| compound | space group | theory | remark | result |
|---|---|---|---|---|
| Ag1 La3 Se7 Sn1 | P63 | r2SCAN+rVV10 and r2SCAN | signs depend on the cell's orientation | e14 component of the piezoelectric stress tensor 0.06 C/m2; e15 component of the piezoelectric stress tensor 0.17 C/m2; e31 component of the piezoelectric stress tensor 0.40 C/m2; e33 component of the piezoelectric stress tensor -0.81 C/m2 |
| Nd2WO6 (neodymium oxytungstate) | P212121 | r2SCAN | signs depend on the cell's orientation | e14 component of the piezoelectric stress tensor 0.03 C/m2; e25 component of the piezoelectric stress tensor 0.64 C/m2; e36 component of the piezoelectric stress tensor -0.16 C/m2 |
| Cd2 Se1 Te3 Zn2 | C2 | r2SCAN+rVV10 and r2SCAN | signs depend on the cell's orientation | e34 component of the piezoelectric stress tensor 0.04 C/m2; e36 component of the piezoelectric stress tensor 0.04 C/m2 |
| O5 P1 W1 | P212121 | r2SCAN+U and HSE06 | signs depend on the cell's orientation | e14 component of the piezoelectric stress tensor -0.12 C/m2; e25 component of the piezoelectric stress tensor -0.27 C/m2; e36 component of the piezoelectric stress tensor -0.23 C/m2 |
| Ag1 As1 S3 Zn1 | Cc | r2SCAN | signs depend on the cell's orientation | e11 component of the piezoelectric stress tensor 0.26 C/m2; e12 component of the piezoelectric stress tensor -0.10 C/m2; e13 component of the piezoelectric stress tensor -0.04 C/m2; e15 component of the piezoelectric stress tensor 0.18 C/m2; e24 component of the piezoelectric stress tensor 0.16 C/m2; e26 component of the piezoelectric stress tensor 0.08 C/m2 |
| SiTe | Cmc21 | r2SCAN+rVV10 and r2SCAN | signs depend on the cell's orientation | e15 component of the piezoelectric stress tensor -0.20 C/m2; e24 component of the piezoelectric stress tensor 0.13 C/m2; e31 component of the piezoelectric stress tensor 0.05 C/m2; e32 component of the piezoelectric stress tensor -0.19 C/m2; e33 component of the piezoelectric stress tensor -0.40 C/m2 |
| Cu1 Se7 Si1 Y3 | P63 | r2SCAN | signs depend on the cell's orientation | e14 component of the piezoelectric stress tensor -0.08 C/m2; e15 component of the piezoelectric stress tensor -0.31 C/m2; e31 component of the piezoelectric stress tensor -0.39 C/m2; e33 component of the piezoelectric stress tensor 1.57 C/m2 |
| Ca6 Ni5 O15 | P21 | r2SCAN+U and HSE06 | signs depend on the cell's orientation | e34 component of the piezoelectric stress tensor -0.04 C/m2; e36 component of the piezoelectric stress tensor 0.00 C/m2 |
| P3 Rh1 Si3 | P21 | r2SCAN | signs depend on the cell's orientation | e14 component of the piezoelectric stress tensor -0.03 C/m2; e16 component of the piezoelectric stress tensor 0.00 C/m2; e21 component of the piezoelectric stress tensor 0.09 C/m2; e22 component of the piezoelectric stress tensor -0.01 C/m2; e23 component of the piezoelectric stress tensor -0.01 C/m2; e25 component of the piezoelectric stress tensor 0.03 C/m2 |
| CuFe5O8 | F-43m | PBEsol+U | signs depend on the cell's orientation | e14 component of the piezoelectric stress tensor -0.14 C/m2 |
| NH4Be2(BO3)F2 (ABBF) | R3 | r2SCAN+rVV10 and r2SCAN | signs depend on the cell's orientation | e11 component of the piezoelectric stress tensor 0.02 C/m2; e14 component of the piezoelectric stress tensor 0.04 C/m2; e15 component of the piezoelectric stress tensor -0.02 C/m2; e22 component of the piezoelectric stress tensor -0.04 C/m2; e31 component of the piezoelectric stress tensor -0.16 C/m2; e33 component of the piezoelectric stress tensor -0.22 C/m2 |
| Al1 Cu1 S1 Te1 | Cc | r2SCAN | signs depend on the cell's orientation | e31 component of the piezoelectric stress tensor -0.01 C/m2; e32 component of the piezoelectric stress tensor 0.02 C/m2; e33 component of the piezoelectric stress tensor 0.01 C/m2; e35 component of the piezoelectric stress tensor 0.00 C/m2 |